1. 3C-SiC (space group F-43m, cubic), copper substituting for carbon (CuC), neutral, 3 unpaired electrons, 1e20 defects/cm³: r²SCAN + T-matrix and Boltzmann transport (remark: this method missed its lab check; leaves out scattering by the defect's spin or reorientation; may not be converged in the phonon mesh) lattice contribution to the thermal conductivity at 200 K 298 W/mK, lattice contribution to the thermal conductivity at 400 K 170 W/mK, lattice contribution to the thermal conductivity at 600 K 122 W/mK
2. zinc-blende BP (space group F-43m), H on P's site, charge -1, 1 unpaired electron, H relaxed off the site, no free-carrier scattering, 1e20 defects/cm³: r²SCAN + T-matrix and Boltzmann transport (remark: this method missed its lab check on dopants that give free carriers; leaves out scattering by the defect's spin or reorientation) lattice contribution to the thermal conductivity at 200 K 249 W/mK, lattice contribution to the thermal conductivity at 400 K 126 W/mK, lattice contribution to the thermal conductivity at 600 K 92.9 W/mK
3. rutile GeO$_{2}$, vacancy on the O sublattice, neutral, 1e20 defects/cm³, averaged over directions: r²SCAN + T-matrix and Boltzmann transport (remark: this method missed its lab check; a lower structure may have been missed; this charge state may not be the stable one) lattice contribution to the thermal conductivity at 200 K 55.1 W/mK, lattice contribution to the thermal conductivity at 400 K 28.1 W/mK, lattice contribution to the thermal conductivity at 600 K 19.1 W/mK